At the r²SCAN level, BaSrNp2N6 (space group I222) shows a highest Γ-point phonon frequency without LO–TO splitting of 833 cm⁻¹.
According to r²SCAN, CaZn2 intermetallic (space group #74) has a hyperbolic bandwidth of 0.00 eV, a C* value in CIELAB colour space of 3, a perceptual lightness L* of 86, a CIELAB red–green component of 0.00, a CIELAB b* of 3 and a smallest principal plasma frequency ħω_p of 4.20 eV.
At the HSE06 level, CsGe2P3Si (space group #26) shows a calculated Eg^dir of 2.19 eV.
At the r2SCAN, quasi-harmonic to first order level, BrSmTe (space group #62) shows a mean linear thermal expansion coefficient at 300 K from r2SCAN of 16.1 10⁻⁶/K, an average Grüneisen parameter at 300 K (r2SCAN) of 2.01, an αV BT (300 K, r²SCAN) of 2.84 MPa/K, a coefficient of thermal expansion αa in the a direction at 300 K calculated with r2SCAN of 20.9 10⁻⁶/K, a linear thermal expansion coefficient along the b axis at 300 K (r2SCAN) of 10.1 10⁻⁶/K and a r²SCAN linear thermal expansion coefficient αc at 300 K of 17.2 10⁻⁶/K.